Simulation summary

| Crystal | Case | Functional | Remark | Thermodynamic threshold (T = 0 K) [eV] |
|---|---|---|---|---|
| NO⁻ formation via Ir atom loss upon electron attachment to gas-phase Ir(NO) | - | ωB97M-V//ωB97X-D3(BJ) | not checked against measurements; unsure, as CCSD(T) disagrees; includes a large, rough spin-orbit shift | 2.07 |
| gas-phase dissociative electron attachment e⁻ + Si(OH)3(OEt) → Si(OH)2(OEt)⁻ + OH | - | PBE0-D3(BJ)//ωB97X-D3(BJ) | not checked against measurements | 4.37 |
| gas-phase dissociative electron attachment e⁻ + Hguan → (CH3)2CHNHC(N(CH3)2)NC(CH3)2⁻ + H | parent molecule: N,N'-diisopropyl-N'',N''-dimethylguanidine | PBE0-D3(BJ)//ωB97X-D3(BJ) | not checked against measurements | 3.64 |
| dissociative electron attachment to gas-phase SiHClI2 yielding I⁻ and SiHClI | - | PBE0-D3(BJ)//ωB97X-D3(BJ) | not checked against measurements | 0.05 |
| reaction CH2FCl(g) + e⁻ → CH2F⁺(g) + Cl(g) + 2e⁻ | - | ωB97M-V//ωB97X-D3(BJ) | - | 12.58 |
| dissociative electron ionisation of an isolated W(CO)4(N2) molecule into W(CO)4⁺, neutral N2 and 2 outgoing electrons | - | PBE0-D3(BJ)//ωB97X-D3(BJ) | not checked against measurements | 9.33 |
| gas-phase dissociative ionization e⁻ + MgEt(OH) → MgEt⁺ + OH + 2 e⁻ | - | ωB97M-V//ωB97X-D3(BJ) | not checked against measurements | 11.11 |
| gas-phase dissociative electron attachment e⁻ + AlMe(NH2)2 → Al(NH2)2⁻ + CH3 | - | B2GP-PLYP-D3(BJ)//ωB97X-D3(BJ) | not checked against measurements | 2.60 |
| dissociative electron attachment to gas-phase WOBr yielding Br⁻ and WO | - | ωB97M-V//ωB97X-D3(BJ) | not checked against measurements; a ground state's spin is unsure | 0.47 |
| reaction RhBr(CO)(g) + e⁻ → Rh(CO)⁺(g) + Br(g) + 2e⁻ | - | B2GP-PLYP-D3(BJ)//ωB97X-D3(BJ) | not checked against measurements | 10.63 |
| gas-phase dissociative electron attachment e⁻ + InMe2(NEtMe) → InMe2 + NEtMe⁻ | - | r2SCAN-D4//ωB97X-D3(BJ) | not checked against measurements | 1.90 |
| gas-phase dissociative ionization e⁻ + HfCpBr → HfCp⁺ + Br + 2 e⁻ | - | ωB97M-V//ωB97X-D3(BJ) | not checked against measurements; a ground state's spin is unsure; spin-contaminated | 10.72 |
| the gas-phase dissociative electron attachment e⁻ + ScH(NHMe)2 → Sc(NHMe)2 + H⁻ | - | r2SCAN-D4//ωB97X-D3(BJ) | not checked against measurements | 2.41 |
| gas-phase dissociative electron attachment e⁻ + TaCl4(NEt2) → TaCl3(NEt2) + Cl⁻ | - | B2GP-PLYP-D3(BJ)//ωB97X-D3(BJ) | not checked against measurements | 0.39 |
| electron-induced heterolytic cleavage CF2CFCF2 → CF2CFCF⁺ + F⁻ in the gas phase | parent molecule: pentafluoroallyl radical | PBE0-D3(BJ)//ωB97X-D3(BJ) | not checked against measurements | 10.13 |
| gas-phase dissociative ionization e⁻ + Hf(MeCp)Me(OMe) → Hf(MeCp)Me⁺ + OCH3 + 2 e⁻ | - | PBE0-D3(BJ)//ωB97X-D3(BJ) | not checked against measurements | 10.91 |